Q: What does r2SCAN give for Rb3ScF6 (Fm-3m)?
A: The mean Bader charge on rubidium atoms is 0.92 e, the mean Bader charge on scandium atoms is 2.23 e and the mean Bader charge on fluorine atoms is -0.83 e.

Q: What does r2SCAN give for AlCO2Ti4 (P6_3/mmc, hexagonal)?
A: The imaginary part of the interband dielectric function at 3 eV is 7.7 and the imaginary part of the interband dielectric function at 5 eV is 7.8.